Calculated properties

PBEsol run on RuSiAsP (Pnma) finished: elastic shear modulus = 109 GPa, elastic modulus (E) = 266 GPa
HSE06 run on monoclinic Al₂₄Ge₅TcO₄₈ (P2/m, monoclinic) finished: calculated Eg = 3.04 eV
r2SCAN run on RuZn3H (Imma) finished: crystallographic density Dx = 8.65 g/cm³, formation energy with respect to competing phases = 141 meV/atom, cohesive energy = 2.61 eV atom⁻¹, D(EF) = 0.45 per eV per atom
derived from the study of a defect (r2SCAN, against HSE06's band edges), and from the study of self-trapping (r2SCAN, with the carrier's self-interaction removed) run on palmierite-type barium orthovanadate finished: energy cost of replacing a hole with a proton = -1.61 eV
band alignment in G0W0 (on r2SCAN's bands) run on triclinic KNa₃Pt₄As₄S₈ (P1, triclinic), (001) surface, against: InP (remark: from the mean of two faces 0.4 eV apart) finished: G0W0 ionization potential = 5.52 eV, G0W0 electron affinity = 2.88 eV, ΔEc relative to InP (G0W0, most stable surface) = 1.66 eV, G0W0 valence band offset (hole barrier) from InP at the most stable surface = -0.46 eV, G0W0 barrier min(Φe, Φh) for injection from InP = -0.46 eV
r2SCAN run on CdBeS2 (Pna21), (120) surface finished: specific surface energy = 0.50 J m-2
r2SCAN run on La2PdGe (P21/m) finished: atomic volume = 27.0 Å^3/atom
r2SCAN run on YScS3 (R3c) finished: atomic volume = 23.1 Å^3/atom